[r²SCAN-D4//ωB97X-D3(BJ)] Cl-loss channel forming RuCl2Br⁻ in DEA to gaseous RuCl3Br (remark: not checked against measurements; a ground state's spin is unsure): reaction threshold energy from thermochemistry at 0 K = -0.76 eV
[r²SCAN+rVV10] H-terminated Ge(100)-(2×1) (one H per dimer atom), etch step (*Ge)2(*GeH)GeH + HF(g) + NH3(g) → (*Ge)2(*GeH)GeF + H2(g) + NH3(g) (HF replacing H, with NH3 as the proton's relay), simulation cell of 1.28 nm² (remark: this method missed its lab check on barriers): activation barrier relative to the adsorbed reactants = 1.24 eV, transition state energy ETS referenced to the free reactants = 0.20 eV, backward activation energy Ea,b (adsorbed products as reference) = 1.05 eV
[rev-vdW-DF2 on r²SCAN+rVV10 geometries] hydrogenated amorphous SiC with 42 atomic percent hydrogen (simulated as Si40C44H60), one He atom, most stable location in one simulation box, center-to-nearest-atom distance in undisturbed glass: 2.31 Å, shortest contact: He···H 2.35 Å (remark: not checked against measurements; the glass is a bond-switching model): solution energy E_sol (gas-phase reference, negative = bound) = -0.01 eV
[rev-vdW-DF2//r²SCAN+rVV10] bare W(110), butanoic acid adsorbed, 1.13 nm² cell (remark: this method missed its lab check on desorption; the adsorbed molecule has a nearly broken bond): molecular adsorption energy (negative if bound) = -1.94 eV
[LDA] perovskite-phase BaTiO3 with 2 lanthanum substituted for barium and 1 barium vacancy for every 8 formula units, Cm symmetry, lowest in energy of the configurations tested, zero-stress cell, axes apc ≤ bpc ≤ cpc, single domain at constant strain and 0 K (remark: the same calculation in r2SCAN+rVV10 missed its lab check; functionals disagree on how polar it is; seems to include a switch that may be irreversible; the cell is polar, so this may be a frozen ferroelectric's response): dielectric constant along a between fields of ±1 MV/cm = 245, ΔPa at E = 1 MV/cm (stiffer polarity) = 12.68 μC/cm2, stored energy density ∫E dP from 0 to 1 MV/cm along a, in the stiffer sense = 4.65 J/cm³, electric-field-induced polarisation at 1 MV/cm along the softer of the ±a directions = 30.60 μC/cm2, Wst (1 MV/cm, E ∥ a, softer sense) = 4.68 J/cm³
[PBE0-D3(BJ)/SMD//B3LYP-D4] NH2OH + Si(OH)3(SiH3) → Si(OH)3(ONH2) + SiH4 (in water), non-ionized species at 1 mol·L⁻¹ in pure water, solvent not modeled explicitly (remark: checked against only a few measurements): ΔrG(25 °C) = -94.3 kJ mol⁻¹
[ωB97X-D3(BJ)] gaseous SiCl3(NH2), name: aminotrichlorosilane: zero-point energy correction = 0.867 eV, lowest harmonic frequency = 109 cm^-1, highest vibrational frequency in the harmonic approximation = 3717 cm^-1
[r²SCAN] zincblende BAs, Si substitutional on B (SiB): shortest Si–As bond length, q = +1 = 2.24 Å, off-centre displacement of the Si atom at charge +1 = 0.02 Å